DFT results

ClF6Rb [R-3m], on the lattice of RbBrF6
functional: r²SCAN
mean distance to the nearest neighbour: 1.951 Å
mean distance from the Cl site to its 6 nearest neighbours: 1.797 Å

EuLaPo2 [P4/mmm], +2.25% shear strain between [001] and [100]
functional: GGA-PBEsol
mean distance to the nearest neighbour: 3.269 Å
shortest distance from Eu to its first shell of neighbours: 3.269 Å
longest distance from Eu to its first shell of neighbours: 3.271 Å

La2CoNiO6 [R-3], +2.4% shear strain between [11-20] and [1-100]
functional: r²SCAN
mean distance to the nearest neighbour: 2.011 Å
shortest distance from Co to its first shell of neighbours: 1.886 Å
longest distance from Co to its first shell of neighbours: 1.901 Å

ZnRh2In intermetallic [Fm-3m], on the lattice of FeRh2In
functional: r²SCAN
mean distance to the nearest neighbour: 2.687 Å
mean distance from the Zn site to its 8 nearest neighbours: 2.687 Å